DFT results

formula & symmetry & system & functional & remark & result & experiment \\
\hline
Bi$_2$Ba$_5$O$_2$ & P4/mmm, tetragonal & - & r2SCAN & - & enthalpy of formation -1.9 eV/atom & - \\
Ga$_2$Nb$_2$Fe & P4/mbm, tetragonal & - & r2SCAN & - & enthalpy of formation -0.2 eV/atom & - \\
Ni$_4$Pd$_4$Fe & C2/m, monoclinic & +2% biaxial strain in the (100) plane, other dimensions held & PBEsol & - & density of electronic states g(E) within roughly 0.2 eV on either side of the Fermi level 1.204 states/eV per atom; spin polarisation in the vicinity of the Fermi level -73.85 %; largest local spin magnetic moment μ$_{spin}$ 3.183 Bohr magnetons; E$_{strained}$ − E$_{unstrained}$ 14.44 meV/atom; mean in-plane stress (negative in compression) 8.587 GPa & - \\
RuMg$_2$H$_6$ & Fm-3m, cubic & at 6 GPa & r2SCAN & doubtful: two programs disagree under PBEsol & hole effective mass (harmonic mean over directions) 7.550 m₀ & - \\
ordered AgGaS$_{1.5}$Te$_{0.25}$Se$_{0.25}$ & P1, triclinic & - & r2SCAN & - & enthalpy of formation -0.6 eV/atom & - \\
CrW$_2$Te$_4$Se$_2$ & P3m1, trigonal & spins ferromagnetic & rev-vdW-DF2 & - & calculated bandgap 0.0 eV & - \\
TiCaSeO$_6$ & P-31m, trigonal & - & vdW-DF-cx+U & - & magnetic moment 0.1 μ_B/atom & - \\
rocksalt indium arsenide & Fm-3m, cubic & - & PBEsol & - & density of electronic states g(E) within roughly 0.2 eV on either side of the Fermi level 0.560 states/eV per atom; Fermi velocity averaged over the Fermi surface 8.594 10⁵ m/s; polycrystalline shear modulus in the Voigt-Reuss-Hill approximation 29.26 GPa; polycrystalline Young's modulus (Hill) 77.46 GPa; c$_{12}$ 32.76 GPa; c$_{44}$ 17.13 GPa & InAs (F-43m): shear modulus = 28 GPa, Young's modulus = 74 GPa \\
PbGe$_3$C$_2$ & P3m1, trigonal & - & PET-OMat-S (machine-learned potential) & - & enthalpy of formation 0.8 eV/atom & - \\
ordered In$_{0.4}$Al$_{0.2}$Ga$_{0.4}$P$_{0.8}$As$_{0.2}$ & Cm, monoclinic & +2.4% uniaxial strain along [100], other dimensions held & HSE06 & - & calculated bandgap 1.7 eV & - \\
Fe7Ni & I4/mmm & - & SevenNet-0 (machine-learned potential) & - & enthalpy of formation 0.0 eV/atom & - \\
Zn$_2$Ba$_3$Ge$_2$ & Immm, orthorhombic & - & PBEsol & - & calculated bandgap 0.0 eV & - \\
PbAgTeF & P4/nmm, tetragonal & - & BEEF-vdW & - & lowest optical phonon frequency at Γ (imaginary shown as negative) 23.16 1/cm & - \\
B2 AlIr & Pm-3m, cubic & at 12 GPa & vdW-DF-cx & without LO-TO splitting & maximum zone-center phonon frequency (no LO-TO splitting) 320 1/cm & - \\
RhLi7 & Fm-3m & - & GAM & - & V/N 17 Å3/atom & - \\
Au$_9$NiAg$_2$ & C2/m, monoclinic & - & MACE-MPA-0 (machine-learned potential) & without LO-TO splitting & maximum zone-center phonon frequency (no LO-TO splitting) 145 1/cm & - \\